YScTi4Co2 in Pm, No. 6, pressure: 5 GPa | DFT-r2SCAN | volume: 17 Å³/atom
Ca2ScPt7P3 in I-4m2, No. 119 | DFT-HSE06 | calculated band gap: 0.0 eV
sinoite (disilicon dinitride oxide), under +3.6% shear between [100] and [010] | PBEsol0 | calculated band gap: 7.2 eV
GdAu4In6 in Fddd, No. 70 | PBE+U | largest spin moment on one atom: 6.990 μB
Cd3Zn5S4Se4 in P3m1, No. 156 | DFT (LDA) | hole mass (harmonic mean over directions): 0.331 m_e
C2H7ClN4O5 in P21/c, No. 14, pressure: 4 GPa | HSE06+D3(BJ) | volume: 8 Å³/atom
LaFCl2 in R3m, No. 160, uniaxially strained by +0.5% along [1-100] | rev-vdW-DF2 (remark: doubtful: the pseudopotential, basis or grid may have caused an error) | electron effective mass: 2.17 m_e
MgAg2SnTe3Se in Cm, No. 8 | PBE0 | calculated band gap: 1.5 eV
RbAsH4 in C2, No. 5 | DFT-PBEsol | mean distance from the H site to its first shell of neighbours: 1.688 Å
BeSiSb2 in Pmm2, No. 25 | SevenNet-l3i5 (machine-learned potential) | volume: 25 Å³/atom
copper fluorosilicate in P-1, No. 2 | DFT-r2SCAN | density: 3.938 g/cm³ | mean distance to the nearest neighbour: 1.723 Å | lattice constant a: 4.723 Å | lattice constant b: 4.854 Å | lattice constant c: 5.030 Å | mean distance from the Si site to its 6 nearest neighbours: 1.698 Å
TiV4 in Fmmm, No. 69 | MACE-MPA-0 (machine-learned potential) | formation energy: 0.0 eV/atom
Pt3PdCo4 in P4mm, No. 99, FM ordering | HSEsol | magnetic moment: 1.2 μB/atom
Cd3HgS4 in R3m, No. 160, +3% biaxial (11-20) strain at constant perpendicular cell length | SevenNet-0 (machine-learned potential) | energy relative to the unstrained cell: 15.25 meV/atom | mean in-plane stress, positive in tension: 2.963 GPa
Ni2In3 in P-3m1, -1.2% uniaxial strain along [0001] | DFT-PBEsol (remark: doubtful) | energy relative to the unstrained cell: 1.611 meV/atom
bismuth(III) sulfide in P31c, No. 159, +1.6% isotropic strain within the (0001) plane | DFT-PBEsol | calculated band gap: 0.6 eV [lab value: unstrained Bi2S3 (orthorhombic, Pnma): band gap 1.3 eV]